DFT results

formula & case & method & remark & result \\
\hline
amorphous SiO2 with a surface OH density of 4.1 nm⁻² & etch step (*O)3SiF + MeOH(g) → (*O)2SiF(OCH3) + *OH (MeOH breaking the Si-O back bond), Si center, neighbors before reaction F (1.58 Å), O (1.60 Å), O (1.61 Å) and O (1.63 Å), scission of the 1.63 Å bond, 1.45 nm² cell & transition-state theory on rev-vdW-DF2//r2SCAN+rVV10 & r2SCAN+rVV10 missed its lab check on barriers; one patch of a glass that a learned potential made; one site of one small amorphous model; the reference surface relaxed to a lower form; the surface is metastable, as it has a lower form & base-10 logarithm of the reaction rate in s⁻¹ per unoccupied site, starting from the gaseous reactant at 1 Torr and 25 °C -10.3; base-10 logarithm of the reaction rate in s⁻¹ per unoccupied site, starting from the gaseous reactant at 1 Torr and 250 °C -5.4; base-10 logarithm of the reaction rate in s⁻¹ per unoccupied site, starting from the gaseous reactant at 1 Torr and 600 °C -2.6; log base 10 of the per-second reaction rate constant of the adsorbed species at 25 °C -8.8; log base 10 of the per-second reaction rate constant of the adsorbed species at 250 °C 0.3; log base 10 of the per-second reaction rate constant of the adsorbed species at 600 °C 5.1 \\
fluorine-terminated silicon (110) with one Si-F bond per top-layer atom & etch step (*Si)(*SiF)SiF2 + HF(g) → (*SiF)SiF3 + *SiH (HF breaking the Si-Si back bond; once the site has reacted with 1 F2), lateral cell size: 1.25 nm² & transition-state theory on rev-vdW-DF2//r2SCAN+rVV10 & r2SCAN+rVV10 missed its lab check on barriers & base-10 logarithm of the reaction rate in s⁻¹ per unoccupied site, starting from the gaseous reactant at 1 Torr and 25 °C -15.6; base-10 logarithm of the reaction rate in s⁻¹ per unoccupied site, starting from the gaseous reactant at 1 Torr and 250 °C -7.9; base-10 logarithm of the reaction rate in s⁻¹ per unoccupied site, starting from the gaseous reactant at 1 Torr and 600 °C -3.7; log base 10 of the per-second reaction rate constant of the adsorbed species at 25 °C -9.9; log base 10 of the per-second reaction rate constant of the adsorbed species at 250 °C -0.8 \\
Si0.5Ge0.5(100) (2×1) reconstruction with one F on each atom of the dimers & etch step F2(g) → F (on a further Ge) + F (on its neighbour Ge and a further Ge), with the surface's Ge-Ge parted (the first reaction of F2 near the Si-Ge back bond of (*Ge)(*Si)SiF2; once the site has reacted with 1 F2), site with one Si initially bonded to two F (1.59, 1.59 Å), one Si (2.34 Å) and one Ge (2.38 Å), cell area 1.22 nm² & transition-state theory on r2SCAN+rVV10 & this method missed its lab check on barriers; another bond may react more easily; one random arrangement of the alloy; the saddle may be that of another motion & log10 of the rate per vacant site in s⁻¹ for barrier crossing from the gas phase, 1 Torr and 250 °C 4.6; log10 of the rate per vacant site in s⁻¹ for barrier crossing from the gas phase, 1 Torr and 600 °C 4.2; log10 of the kinetic constant in s⁻¹ for the adsorbed molecule passing over the barrier at 25 °C 11.9 \\